Simulation summary

CCSD(T)//ωB97X-D3(BJ) gives the fragmentation of gaseous Ag(PH3) into Ag⁻ and PH3 upon electron attachment (remark: not checked against measurements) a thermodynamic energy threshold E_thr at 0 K of -1.10 eV.
rev-vdW-DF2 gives N(CH3)3 on Al/Ni-terminated NiAl(110) a shortest interfacial N–Al bond, adsorbate N to surface Al of 2.22 Å and a length of the C–N bond in the adsorbed state of 1.48 Å.
hybrid DFT (HSE06) gives the silicon vacancy neighboring carbon replacing silicon (V_Si–C_Si) in α-quartz silica (charge -3, spin 1/2, about C1 symmetry, nucleus: Si with 4 O at 1.60 to 1.64 Å, 1.6 Å from the atom with the most spin) (remark: HSE06, which gave the structure, may spread the hole too far; the isotropic part lacks core polarization) an isotropic ²⁹Si hyperfine parameter A_iso of 33.1 MHz and an anisotropic part b of the silicon-29 hyperfine interaction (where A∥ = a + 2b) of -2.29 MHz.
DD-RSH-CAM gives iodine replacing carbon (I_C) in β-silicon carbide a FWHM at 300 K of the luminescence from hole capture by a centre of charge +2 of 0.25 eV.
optB88-vdW//rev-vdW-DF2 predicts that the reaction CH3C(O)CCHC(CCH)CH(C)CH2* → CH2CH(C)C(CCH)CHC* + CH3CO* on Ru(10-15) (remark: not checked against measurements) has a ΔE_r (each adsorbed species calculated separately) of 0.16 eV.
ωB97X-D3(BJ) predicts that the transition state of the gas-phase protolysis Pt(MeCp)(CH3)3 + H2O2 → Pt(MeCp)(CH3)2(OOH) + CH4 (on the singlet potential energy surface) has an interatomic distance R(Pt-C) of the cleaving bond of 2.30 Å, a Mayer bond order of the breaking Pt–C bond of 0.47, an interatomic distance R(H-O) of the cleaving bond of 1.32 Å, a Mayer bond order of the breaking H–O bond of 0.36, a Pt-O distance (forming bond) of 2.18 Å and a Mayer bond order between the bond-forming Pt and O atoms of 0.44.
r2SCAN-D4//ωB97X-D3(BJ) gives the gas-phase dissociation InH2I → InHI + H (remark: not checked against measurements) a BDE(0 K) of 2.74 eV.
HSE06 ΔSCF gives a Ga atom (bonded to 4 O at 1.85 to 2.00 Å; 1.8 Å from the defect's centre; 0.8 Å into the amorphous Al2O3 from the interface) at an O vacancy with added 2 H (charge +4; 0.7 Å into the amorphous InGa3Zn2O8 from the interface) in a stack of amorphous InGa3Zn2O8 capped with amorphous Al2O3 (remark: atoms' shifts narrowly missed their lab check; one small model of the interface; includes a wider rearrangement of the stack; the passivant doesn't stay bonded at the defect) a Ga 2p binding energy shift with respect to the same atom without the defect of 1.23 eV.
a collision-limit estimate on ωB97M(2)//PBE0-D3(BJ) gives the gas-phase reaction SiCl3(SH) → SiCl3 + SH (remark: not checked against measurements) an upper limit of log10 k∞ (k∞ in s⁻¹) at 200 °C of -23.9, an upper limit of log10 k∞ (k∞ in s⁻¹) at 300 °C of -16.7 and an upper limit of log10 k∞ (k∞ in s⁻¹) at 400 °C of -11.6.
HISS predicts that the F dopant at the O site of amorphous In-Ga-O with cation ratio In:Ga = 1:1 (O site, d(Ga–O) = 1.84, 1.84 Å and d(In–O) = 2.18 Å in the defect-free cell) (remark: a learned potential made the glass; not checked against measurements; one site in one model) has a (1+/1-) transition level below the conduction band of -0.35 eV.
ωB97M-V/SMD//B3LYP-D4 gives the aqueous cleavage of the Ti-O bond of Ti(OH)3-OSi(OH)3 (a cluster model of a silicate of Ti) by HF2⁻ (3 further explicit waters, etchant at 1 mol/L, an alternative to the lowest path found, a path on which the metal first binds the new group) (remark: this method missed its lab check; the metal has fewer neighbors than in many solids, so may react far more easily than its film; the metal may hold too few waters; ωB97M-V's barriers on metals are below measured ones; forms with a further bridge, which can be much lower, were left out) an overall free-energy barrier ΔG‡ (25 °C, largest climb from the reactants or any earlier minimum) of 62.8 kJ/mol.
r2SCAN+rVV10//rev-vdW-DF2 gives CF(ads) → C(ads) + F(ads) on Ir(211) (remark: not checked against measurements) a ΔE_r (each adsorbed species calculated separately) of -0.34 eV.
TASK on r2SCAN geometries gives zinc-blende SiC (3C, F-43m) with 3.12% In substitution on the C sublattice (1.5×10²¹ dopants/cm³) (neutral dopants in a periodic supercell, undoped r2SCAN lattice parameters, without SOC) (remark: not checked against measurements) a band velocity relative to the undoped band's (corrected for the array's band folding, valence band, at the level that one hole per dopant would reach) of 0.93, a retained spectral weight of the unfolded valence band at the energy corresponding to one hole per dopant of 68 %, a share of the band on In (valence band, at the level that one hole per dopant would reach) of 0.9 % and a share of the band on the replaced atom before doping (valence band, at the level that one hole per dopant would reach) of 2.3 %.
optB88-vdW//r2SCAN+rVV10 gives the reaction TiCl4 → TiCl3* + Cl* (with one of the surface's OH pulled off it and onto the Ti, so that the unit has no bond to the surface) on Cu2O(100) with a bridging OH density of 5.6 nm⁻², as a model of the native oxide on Cu (surface cell area 1.43 nm²) (remark: r2SCAN+rVV10 missed its lab check on barriers) a transition-state energy relative to the separated reactants of -1.05 eV.
optB88-vdW//r2SCAN+rVV10 predicts that the reaction [C5H7O2]* + MoCl5 → Cl* + [C5H7O2]MoCl4* at a full inhibitor layer of acetylacetone (enol) (bound by Hacac → C5H7O2* + ½ H2; 3.4 per nm²) on pristine TiN(100) (surface cell area 1.78 nm²) (remark: not checked against measurements; other bonds change too) has a ΔE_rxn (separated reactants → adsorbed products) of -1.25 eV.
PBEsol on HSE06 geometries predicts that osmium replacing gallium (Os_Ga) in monoclinic IGZO in P2/m (Ga/Zn row ordering, q = +3, S = 1, near-Cs symmetry) has an integrated spin density summed over all Ga sites of 0.01 electrons, an integrated spin density summed over all In sites of 0.02 electrons, an integrated spin density summed over all O sites of 0.87 electrons, an integrated spin density summed over all Os sites of 1.08 electrons and an integrated spin density summed over all Zn sites of 0.02 electrons.
ωB97M-V/SMD//B3LYP-D4 with no outer waters predicts that the aqueous conversion of [As(C2O4)(OH)] (trigonal pyramidal, singlet, ligand bound by 2 carboxyl O) to [As(C2HO4)(OH)2] (trigonal pyramidal, singlet, ligand bound by 1 carboxyl O, protonated at carboxyl O) (balanced by liquid water; ligand, in any protonation state: oxalate) (remark: not checked against measurements) has a standard Gibbs energy change at 25 °C of 13.3 kJ/mol.
PBE0-D3(BJ)/SMD//B3LYP-D4 with 12 explicit outer waters gives the acid dissociation [LaF(H2O)8]²⁺ ⇌ [LaF(OH)(H2O)6]⁺ + H2O + H⁺ in water (remark: the same calculation in ωB97M-V/SMD missed its lab check; the method's mean absolute error on like measurements is 2.2 log units) a pKa (25 °C) of 7.3.
transition-state theory on ωB97M-V//r2SCAN+rVV10 predicts that bis(cyclopentadienyl)dihydridomolybdenum adsorbed on hydroxylated m-ZrO2(-111) slab carrying 4.5 bridging OH per nm² (surface cell area 1.33 nm², p = 10 Pa) (remark: not checked against measurements; includes a rearrangement of the surface) has a log10 of the fractional coverage of physisorbed or chemisorbed intact molecules in equilibrium with the gas at 250 °C, not counting reactions of -3.4.
hybrid DFT (HSE06) predicts that a gallium substitutional neighboring a gallium substitutional (Ga_Si–Ga_Si) in diamond cubic silicon in Fd-3m (charge -1, spin 1/2, about D3d symmetry, nucleus: Si with 4 Si at 2.35 to 2.36 Å, 7.61 Å from the atom with the most spin, mean of 6 alike) (remark: the isotropic part lacks core polarization) has an isotropic ²⁹Si hyperfine parameter A_iso of -2.52 MHz and an anisotropic part b of the silicon-29 hyperfine interaction (where A∥ = a + 2b) of -0.89 MHz.
DFT (PBEsol) predicts that wurtzite Al0.75Sc0.25N with Ca on 2.08% of the cation sites and Si on 2.08% of the cation sites (stress-free, one quasi-random Al34Sc12SiCaN48 cell) has a static relative permittivity ε_r normal to c at constant strain of 9.73 and an ε_33^S (static) of 12.87.
r2SCAN-D4//ωB97X-D3(BJ) gives the gas-phase dissociative ionization e⁻ + SnCl3(dmae) → SnCl3⁺ + dmae + 2 e⁻ (dmae: 2-dimethylaminoethoxo) (remark: not checked against measurements) a thermodynamic energy threshold E_thr at 0 K of 12.07 eV.
r2SCAN on HSE06 geometries gives phosphorus replacing aluminum (P_Al) in wurtzite aluminum nitride (charge -3, spin 1/2, about C1 symmetry, nucleus: Al with 4 N at 1.85 to 1.90 Å, 5.64 Å from the atom with the most spin) (remark: this charge is never the stable one; rough, as it's sensitive to the k-mesh; the isotropic part lacks core polarization) a ²⁷Al isotropic hyperfine coupling constant of 10.3 MHz and a ²⁷Al anisotropic hyperfine constant b (A∥ = a + 2b) of 0.30 MHz.
rev-vdW-DF2 predicts that c-[CCCH2CHCHCCH2CH]* + O* → c-[CCCH2CHCHCCHCH]* + OH* on Rh(111) (remark: not checked against measurements) has a ΔE_r (each adsorbed species calculated separately) of 0.00 eV.
LAK on r2SCAN geometries gives In-substituted β-Ga2O3 (C2/m, In on Ga sites, In/(In+Ga) = 8.33 at.%, 3.2×10²¹ cm⁻³) (neutral dopants periodically arranged on sites with 6-fold oxygen coordination, undoped lattice constants from r2SCAN, SOC omitted) (remark: the same calculation in HSE06 missed its lab check) a computed doping-induced change in the separation of the host-like conduction and valence band edges of 0.062 eV.
r2SCAN+rVV10//rev-vdW-DF2 predicts that NH adlayer on Si-terminated NbSi2(10-12) (supercell area of 1.53 nm²) (remark: not checked against measurements; the surface itself rearranges) has a ΔE_f per adsorbate at 16.3 nm^-2 vs. NH3(g) and H2(g), mean of -0.42 eV and a ΔE_f per adsorbate at 17.6 nm^-2 vs. NH3(g) and H2(g), mean of -0.30 eV.
DFT (r2SCAN) predicts that tungsten in an interstitial position (W_i) in orthorhombic nickel monosilicide in Pnma (remark: not checked against measurements; it pushes an atom of Ni off its site) has a W defect formation energy (reference: elemental bulk W) of 2.67 eV.
ωB97M-V/SMD//B3LYP-D4 predicts that the second transition state in the aqueous cleavage of the Y-O bond of Y(OH)2(H2O)-OY(OH)2(H2O) (a cluster model of Y2O3) by HCl (3 further explicit waters, etchant at 1 mol/L, its parts already together, a path on which the metal first binds the new group; at this point: Y-O breaks) has an Y–O(leaving group) Wiberg bond index of 0.09, an intrinsic atomic orbital (IAO) charge on the Y center of 1.35 e and an IAO partial charge of the leaving oxygen atom of -0.87 e.
r2SCAN + spin-orbit coupling gives monoclinic Bi8Pt5I3 in C2/m (r2SCAN-optimized geometry with lattice parameters b < c < a) (remark: without dispersion, so weakly bound layers or chains may lie too far apart) a resistivity × mean free path (constant MFP, based on direction-averaged conductivity) of 57.6 ×10⁻¹⁶ Ω m².
PBEsol on HSE06 geometries gives the magnesium vacancy neighboring nitrogen replacing oxygen (V_Mg–N_O) in cubic magnesium oxide in Fm-3m (charge -2, spin 1/2, about C4v symmetry, nucleus: Mg with 5 O at 2.05 to 2.18 Å and 1 N at 2.09 Å, 2.09 Å from the atom with the most spin, mean of 4 alike) (remark: the isotropic part lacks core polarization) a ²⁵Mg isotropic hyperfine coupling constant of 3.92 MHz and an anisotropic ²⁵Mg hyperfine coupling constant b (A∥ = a + 2b) of -0.23 MHz.
scalar-relativistic r2SCAN gives an isolated Fe⁰–Os⁰ atom pair (lowest unrestricted SCF solution located) a number of spin-up minus spin-down electrons with the atoms 0.3 Å apart of 2, a number of spin-up minus spin-down electrons with the atoms 0.35 Å apart of 2, a number of spin-up minus spin-down electrons with the atoms 0.4 Å apart of 2, a number of spin-up minus spin-down electrons with the atoms 0.45 Å apart of 2, a number of spin-up minus spin-down electrons with the atoms 0.5 Å apart of 2 and a number of spin-up minus spin-down electrons with the atoms 0.6 Å apart of 4.
scalar-relativistic CCSD(T) predicts that an isolated Cl⁰–Zn⁰ atom pair (lowest potential curve found, separated-atom asymptote set to zero) (remark: not checked against measurements) has a potential energy of interaction with the atoms 1.8 Å apart of -0.838 eV and a potential energy of interaction with the atoms 2 Å apart of -1.889 eV.